According to harmonic transition-state theory on RPBE//rev-vdW-DF2, HI* dissociation into H* and I* on CH2CHCH2-covered Ir(111) (CH2CHCH2 coverage 2.9 nm⁻²) (in-plane cell area 1.03 nm²) (remark: any barrier to entering the layer is left out; no saddle, as the path falls straight to the products) has a log10 of the probability of reaction per impinging gas molecule at 300 °C, provided the layer does not block it of -4.2.

According to harmonic transition-state theory on RPBE//rev-vdW-DF2, the elementary step MoO2Br2* → MoOBr2* + O* on CH3-covered Mo(321) with 7.2 preadsorbed CH3 per nm² (in-plane cell area 1.11 nm²) (remark: the barrier may be too high, as the path starts above the reactants' lowest state; the layer rearranges into a higher form than its reference, and a lower one may exist; the search may have missed a lower arrangement of the layer; may be too fast, as any rise to the separated fragments isn't counted) has a log10 of the probability of reaction per impinging gas molecule at 300 °C, provided the layer does not block it of -9.7.